When the band of the Si-O stretch of OH bonded to Si (mixed with the motion of the slab's own bonds; the higher in wavenumber of 2 such; 2 modes per cell) at the reacting site before the step O-HfCl3* + N2H4 → O-HfCl2(NHNH2)* + HCl (earlier: HfCl4 binds at O-H and loses Cl as HCl) on (101)-oriented alpha-cristobalite SiO2 with 4.9 Q3 Si-OH surface sites per nm² (cell area 1.6 nm²) is calculated with r²SCAN+rVV10 (remark: not checked against measurements), the IR intensity per cell with the field normal to the surface is 18 km/mol.
We ran r2SCAN meta-GGA on an O atom (bonded to 1 In, 1 Ga and 1 Zn; 3.15 Å from the defect) at an O vacancy (charge 0; the missing O was bonded to 2 In, 1 Ga and 1 Zn; nearest metals In at 1.8 Å, Zn at 1.9 Å, In at 2.3 Å, Zn at 3.2 Å and Ga at 3.2 Å) in amorphous In-Ga-Zn oxide (In:Ga:Zn = 1:3:2) (remark: such values missed their lab check; a learned potential made the glass; includes a lasting rearrangement of the glass) and found that its ¹⁷O quadrupolar coupling constant C_Q is 3.86 MHz and its quadrupole asymmetry parameter η is 0.11.
When an N vacancy near the interface of HfO2 on GaN(0001) (1.5 Å into the GaN from interface 1, the Ga face, (0001), of GaN against HfO2, at a site bonded to 4 Ga) is calculated with HSE06 hybrid DFT (remark: one site in one model; one charge is only metastable; not converged with the cell's size; this method missed its lab check; includes rebonding), the 1D configuration coordinate offset ΔQ, charge states -1/-3 is 17.4 amu^½ Å.
We ran r²SCAN on r²SCAN+rVV10 geometries on intact adsorbed aniline on pristine tantalum (110) substrate (θ = 0.81 nm⁻²) and found that its work function after adsorption is 3.63 eV.
When an extra O atom in amorphous Ti35Al15N50 (in one cell, at the highest saddle of the easiest endless path, with nearby atoms Al 1.75, Al 1.81, Al 1.93, Al 2.18 Å away, without zero-point energy) is calculated with PBEsol on rescaled r²SCAN geometries (remark: not checked against measurements; the glass itself settled at a saddle, which makes this unsure; one hop may have a higher saddle; for H in metallic glasses such barriers are mostly above the measured ones; a learned potential made the glass), the Ea,perm (per atom, vs. triplet O2 gas) is -2.07 eV and the activation barrier for diffusion is 3.10 eV.
We ran PBE0-D3(BJ)//ωB97X-D3(BJ) on the gas-phase ligand exchange PtH(MeCp)(CH3)2 + AlH3 → PtH2(MeCp)(CH3) + AlH2(CH3) (remark: not checked against measurements) and found that its TS enthalpy at 298 K relative to separated reactants (singlet pathway, step 2 of 2) is -36.6 kJ/mol.
When SiH2Cl adsorbed on Si-terminated Mo3Si(110) precovered with 3.7 PF3 per nm² (1.35 nm² cell) is calculated with rev-vdW-DF2, the nearest-neighbour Si_ads–Mo_surf distance is 2.48 Å, the shortest silicon-silicon bond from adsorbate to surface is 2.58 Å, the nearest-neighbour H_ads–Mo_surf distance is 1.77 Å, the d_max(Si-H) within the adsorbate is 1.85 Å and the d(Si–Cl) in the adsorbate is 2.12 Å.
When oxygen vacancy (V_O) in amorphous indium zinc oxide with In:Zn = 1:2 (156-atom cell, configuration 5) is calculated with HSE06 (relaxed in HSE06) + transition-state theory with r²SCAN prefactors (remark: a learned potential made the glass; not checked against measurements; corrected for the glass's own relaxation), the lg(D / cm² s⁻¹) at 100 °C for q = +2 is -19.7, the lg(D / cm² s⁻¹) at 200 °C for q = +2 is -15.5, the lg(D / cm² s⁻¹) at 300 °C for q = +2 is -12.8 and the lg(D / cm² s⁻¹) at 400 °C for q = +2 is -10.9.
When aqueous HCl-assisted H2O2 oxidation of the Si-H bond of Si(GeH3)3-H, a cluster model for SiGe (one-step oxidation mechanism, with 3 additional explicit waters, etchant as a preformed complex at 1 M) is calculated with ωB97M-V/C-PCM//B3LYP-D4 (remark: this method missed its lab check; the change with temperature is unreliable; probably too high, as this functional overestimates saddles with a long O-O bond), the log10 of the pseudo-first-order Eyring rate constant per bond in s⁻¹ at 80 °C and 1 mol/L preassociated etchant is -9.3.
When a Ga atom (bonded to 4 O at 1.79 to 1.92 Å) (the lower in coupling of 2 such) in amorphous Ga-Zn oxide (Ga:Zn = 2:1) (defect-free, quenched sample 7) is calculated with HSE06 on r²SCAN geometries (remark: such values missed their lab check; a learned potential made the glass), the ⁷¹Ga quadrupolar coupling constant C_Q is -21.3 MHz.
We ran HSE06 ΔSCF on r²SCAN geometries on a Ga atom (neighbours O at 1.93, 1.94, 1.98 and 1.99 Å; H at 1.58 Å; nearest metal Ga at 2.85 Å; 1.58 Å from the defect) at interstitial H (charge -1; as H on metal; nearest metals Ga at 1.6 Å, Ga at 2.1 Å, In at 2.9 Å, Ga at 3.0 Å and Ga at 3.0 Å) in amorphous ternary oxide containing indium and gallium in a mole ratio of 1 to 5 (remark: not checked against measurements; a learned potential made the glass; usually not the lowest form at this charge; without the cell's charged background, about 0.2 eV higher per unit of positive charge) and found that its Ga 2p core-level binding energy shift relative to the Ga average in the defect-free film is -0.62 eV.
We ran r²SCAN+rVV10 on layered hexagonal (held flat) AlN with Mg on 8.33% of the cation sites and Hf on 8.33% of the cation sites (clamped to the wurtzite phase's (0001) plane at -2% biaxial strain, one quasi-random Al40Mg4Hf4N48 cell) (remark: not checked against measurements) and found that its ΔE relative to the wurtzite film is 476.5 meV per formula unit.
We ran r2SCAN meta-GGA on a Zn atom (bonded to 4 O; 3.79 Å from the defect) at an O vacancy with one H 3.7 Å away (charge -1; as H on metal; the missing O was bonded to 1 In and 2 Zn; the metals nearest to the vacant site are In at 1.7 Å, Zn at 1.8 Å, Zn at 1.9 Å, Zn at 2.5 Å and Zn at 3.2 Å) in low-density amorphous structure of InGaZnO4 at 5.24 grams per cubic centimetre (remark: such values missed their lab check; a learned potential made the glass; metals trap two of the electrons, and in HSE06 such forms are almost never as stable as charge +1) and found that its ⁶⁷Zn quadrupolar coupling constant C_Q is -28.2 MHz and its quadrupole asymmetry parameter η is 0.87.
We ran r²SCAN with a full core hole on the mean spectrum of 8 random O atoms in amorphous In-Zn oxide (In:Zn = 5:1) (defect-free, quenched sample 5, 1 eV broadening, energy scale calibrated to ZnO's measured peak) (remark: not checked against measurements; a learned potential made the glass) and found that its O K-edge absorption intensity at the top of peak 1 of 2 (as a cross section) is 0.95 Mb and its σ_peak (O K-edge, 2nd of 2 peaks) is 0.65 Mb.
When Ta-O bond breaking by NH3(aq) in Ta2O5 modeled as a TaO(OH)2-OTaO(OH)2 cluster (3 extra explicit H2O, [etchant] = 1 M, incoming ligand coordinates to the metal first) is calculated with ωB97M-V/C-PCM//B3LYP-D4 (remark: this method missed its lab check; includes the metal's uptake of water; the metal may hold too few waters; forms with a further bridge, which can be much lower, were left out), the Gibbs free energy of the first transition state (Ta-N bond formation and H transfer) relative to the separated reactants at 25 °C is -82.6 kJ/mol and the ΔG_TS2 relative to the free reactants (Ta-O breaking, T = 25 °C) is -73.4 kJ/mol.
We ran PBEsol on r²SCAN geometries on amorphous Ni60Nb40 with one Nb atom replaced by Li (mean of the per-site values) (remark: not checked against measurements; a learned potential made the glass; only 2 sites gave a value) and found that its substitution energy relative to bulk Li and bulk Nb is 0.89 eV.
We ran PBEsol on HSE06 geometries on Cl on O's site in cubic Y2O3 [Ia-3] (charge -1, spin 1, about C1 symmetry, nucleus: O with 4 Y at 2.23 to 2.28 Å, 6.76 Å from the atom with the most spin) and found that its ¹⁷O isotropic hyperfine coupling constant is -6.92 MHz, its ¹⁷O anisotropic HFCC A_aniso (A∥ = A_iso + 2A_aniso) is -1.61 MHz, its electric quadrupole interaction constant eQV_zz/h of O-17 is -0.79 MHz and its net spin within the atom's Voronoi cell is 0.062 electrons.
When B at the (114)[1-10] Σ9 STGB of fcc Ir (interstitial site, solute coverage 3.19 atoms/nm²) is calculated with PBEsol + Landauer transport (remark: the same calculation in r2SCAN missed its lab check on pure metals' clean boundaries; a lower structure may exist; may not be converged), the added area-specific resistance vs. the undoped boundary is -0.018 fΩ m², the areal resistance is 0.525 fΩ m², the ⟨R⟩, average electron reflection probability is 52.1 % and the Landauer G/A is 0.9907 ×10¹⁵ S/m².
When Ru at the Σ11(332)[1-10] STGB in bcc Mo (occupying Mo lattice sites, 4.3 solutes per nm²) is calculated with LAK + Landauer transport (remark: the same calculation in r2SCAN missed its lab check on pure metals' clean boundaries; the functionals differ widely on the added resistance; may not be converged), the added area-specific resistance vs. the undoped boundary is -0.036 fΩ m², the areal resistance is 0.921 fΩ m², the ⟨R⟩, average electron reflection probability is 51.5 % and the Landauer G/A is 0.5598 ×10¹⁵ S/m².
We ran harmonic transition-state theory on r²SCAN+rVV10//rev-vdW-DF2 on the elementary step *SiI3N(C(CH3)(NCH(CH3)2))(CH(CH3)2) → *SiI2N(C(CH3)(NCH(CH3)2))(CH(CH3)2) + *I on the Co/Si termination of CoSi2(110) (remark: the same calculation in rev-vdW-DF2 missed its lab check on barriers; a lower, chelated state may have been missed; further bonds break past the saddle) and found that its decadic logarithm of the forward rate coefficient in s⁻¹ at 200 °C is 9.7, its decadic logarithm of the forward rate coefficient in s⁻¹ at 300 °C is 10.4 and its decadic logarithm of the forward rate coefficient in s⁻¹ at 400 °C is 10.8.
We ran HSE06 hybrid DFT on the point defect Pt_i in 4H-carborundum [P6_3mc, hexagonal] (4H polytype, charge -1, spin 1/2, about C1 symmetry, nucleus: C with 4 Si at 1.85 to 1.89 Å, 1.85 Å from the atom with the most spin) and found that its A_iso(¹³C) is 27.0 MHz, its axial component b of the carbon-13 hyperfine tensor (A∥ = a + 2b) is 4.14 MHz, its net spin within the atom's Voronoi cell is 0.047 electrons, its Ns↑ − Ns↓ in the atom's PAW sphere is 0.004 electrons and its local p-channel spin population (PAW-sphere projection) is 0.017 electrons.
We ran PBEsol ΔSCF on r²SCAN+rVV10 geometries on an F atom (bonded to C; one of 5 alike) of intact adsorbed hexafluoroacetylacetone (enol) on amorphous HfO2 with a surface OH density of 6.7 nm⁻² (θ = 0.84 nm⁻²) (remark: not checked against measurements; one small patch, and a learned potential made the glass; at best metastable, as a reacted form is lower; a bond of the surface opens) and found that its ΔEB(F 1s) vs. F bonded to C in gas-phase Hhfac, mean of 5 alike atoms is -1.59 eV.
We ran r2SCAN meta-GGA on Mo migration by the vacancy mechanism in Au [Fm-3m] (on Au's site, paired with a vacancy of Au) (remark: not checked against measurements) and found that its migration barrier in all three dimensions is 1.16 eV, its highest saddle-point energy for solute jumps, relative to the most stable solute–vacancy pair is 1.16 eV and its binding energy of the solute–vacancy pair (positive values mean binding) is 0.04 eV.
When the reaction (CH3)2NNH2* → N(CH3)2* + NH2* on Ru(0001) precovered with 3.1 Me-amd per nm² (1.59 nm² cell, Me-amd: N,N'-dimethylacetamidinate) is calculated with harmonic transition-state theory on RPBE//rev-vdW-DF2 (remark: the barrier may be too high, as the path starts above the reactants' lowest state; may be too fast, as any rise to the separated fragments isn't counted), the log10 of the probability of reaction per impinging gas molecule at 300 °C, provided the layer does not block it is -32.3.
We ran r²SCAN+rVV10 on one Ne atom in amorphous Al2SiO5 (at one cell's lowest site, centred 2.62 Å from the nearest atom of the undisturbed glass, closest contact Ne to O 2.66 Å, at rest) (remark: a learned potential made the glass) and found that its Bader effective charge of neon is -0.03 e, its maximum displacement magnitude among the glass matrix atoms is 0.04 Å and its strain energy E_strain of the host glass is 0.01 eV.
When cleavage of the gallium-nitrogen (Ga-N) bond of the GaN model cluster Ga(NH2)2(NH3)-NHGa(NH2)2(NH3) by H2O2 in water, the O-O bond of H2O2 remaining whole (with 3 more explicit water molecules and 1 mol dm⁻³ etchant, entering group attaches to the metal first, not the most favourable route found) is calculated with r²SCAN-D4/SMD//B3LYP-D4 (remark: this method missed its lab check; the metal has fewer neighbors than in many solids, so may react far more easily than its film; the metal may hold too few waters; ωB97M-V's barriers on metals are below measured ones; forms with a further bridge, which can be much lower, were left out), the ΔG‡ at 25 °C (maximum rise in G from the reactants or any prior minimum) is 46.5 kJ/mol.
We ran HSE06 on r²SCAN geometries on an O atom (bonded to 2 In and 1 Ga; 2.93 Å from the defect) at an O vacancy holding one H (charge -1; as H on metal; the missing O was bonded to 1 In, 1 Ga and 1 Zn; nearest metals In at 1.7 Å, Ga at 1.8 Å, Ga at 2.7 Å, Ga at 3.1 Å and In at 3.7 Å) in amorphous mixed oxide of indium, gallium and zinc in the atomic proportions 3:2:1 (remark: such values missed their lab check; a learned potential made the glass; metals trap two of the electrons, and in HSE06 such forms are almost never as stable as charge +1; includes a lasting rearrangement of the glass) and found that its ¹⁷O quadrupolar coupling constant C_Q is 4.33 MHz.
When an O atom (bonded to 3 In at 2.06 to 2.11 Å) in amorphous mixed oxide of indium, gallium and zinc in the atomic proportions 10:1:1 (melt-quench model no. 5, without defects) is calculated with r2SCAN meta-GGA (remark: such values missed their lab check; a learned potential made the glass), the ¹⁷O quadrupolar coupling constant C_Q is 4.00 MHz and the quadrupole asymmetry parameter η is 0.36.
We ran HSE06-D3(BJ)//r²SCAN+rVV10 on the reaction H* → H(g) (desorption of a radical) at a surface In atom on otherwise clean 2×2 reconstruction of the InP(111)A face (next to an unterminated P atom, 1.80 nm² supercell) (remark: not checked against measurements) and found that its energy of desorption is 1.17 eV.
We ran ωB97M-V//ωB97X-D3(BJ) on the gas-phase dissociation SeCl(OtBu)⁺ → Se(OtBu)⁺ + Cl (remark: not checked against measurements; the ion is at best metastable) and found that its 0 K dissociation energy is 2.47 eV.
We ran RPBE//rev-vdW-DF2 on WOF3* on Si-terminated tetragonal WSi2(112) with O* preadsorbed at 12.1 nm⁻² (surface cell area 1.24 nm²) (remark: the same calculation in rev-vdW-DF2 missed its lab check on clean surfaces; the surface itself rearranges; the layer rearranges into a higher form than its reference, and a lower one may exist; an adsorbed state may be short-lived; may include a further rebuilding of the surface) and found that its shift in adsorption energy vs. the clean surface (positive if weaker) is 1.95 eV.
We ran PBEsol on rescaled r²SCAN geometries on chlorine trapped by the tantalum vacancy in TaSi2 (tantalum disilicide) [P6_222, hexagonal] (Cl with 5 Si and 1 Ta neighbors) (remark: not checked against measurements) and found that its binding energy of interstitial chlorine to the vacancy excluding ZPE (positive for attraction) is 4.25 eV and its vacancy trap binding energy for the chlorine interstitial (attraction positive, r2SCAN ZPVE included) is 4.25 eV.